Computed values

crystal, case, method, remark, energy relative to the preferred form with site symmetry mm2 [eV], mean radius R_1 of the first coordination shell of F [Å], shortest nearest-neighbour bond length at the fluorine atom [Å], longest bond length around F [Å], deviation of the fluorine position from the ideal site [Å]
InP (F-43m) with F on 3.12% of the P sites (6.1×10²⁰ cm⁻³), "periodic array of neutral dopants, at the undoped r2SCAN+rVV10 lattice, second-lowest competing form, site symmetry 3m", r2SCAN, not checked against measurements, 0.33, 2.547, 2.347, 3.148, 1.06